DFT results

Calculations on the reaction Ge-Ge + CH3OH → Ge-OCH3 + H-Ge of one molecule with one Ge-Ge bond in amorphous phase of GeSe (at one 2.52 Å bond picked for a low transition state and for a low product, with the attacked Ge bonded to 3 Se and 1 Ge, and the leaving Ge to 2 Se and 2 Ge at angles of 96°, 102° and 140° to the bond, with the molecule beside it, before it reacts) with r2SCAN+rVV10 (remark: a learned potential made the glass) yield a partial charge of the attacked germanium from Bader analysis of 0.78 e, a q_Bader(leaving Ge) of 0.50 e, a Bader charge of the oxygen from the molecule of -1.20 e and a Bader charge of the transferred hydrogen of 0.59 e. With r2SCAN+rVV10, we obtain for the reaction Ge-Se + HCl → Ge-Cl + H-Se of one molecule with one Ge-Se bond in amorphous GeSe2 (at one 2.35 Å bond picked as typical, with the attacked Ge bonded to 4 Se, and the leaving Se to 2 Ge at an angle of 107° to the bond, in the product) (remark: a learned potential made the glass) a partial charge of the attacked germanium from Bader analysis of 1.16 e, a q_Bader(leaving Se) of -0.28 e, a Bader charge of the chlorine from the molecule of -0.57 e and a Bader charge of the transferred hydrogen of 0.03 e. With r2SCAN+rVV10, we obtain for the reaction Ge-S + HCl → Ge-Cl + H-S of one molecule with one Ge-S bond in amorphous phase of GeS2 (at one 2.35 Å bond picked for a low transition state, with the attacked Ge bonded to 2 S, and the leaving S to 2 Ge at an angle of 83° to the bond, in the product) (remark: a learned potential made the glass; the attacked bond doesn't fully break) a partial charge of the attacked germanium from Bader analysis of 0.97 e, a q_Bader(leaving S) of -0.35 e, a Bader charge of the chlorine from the molecule of -0.59 e and a Bader charge of the transferred hydrogen of 0.03 e.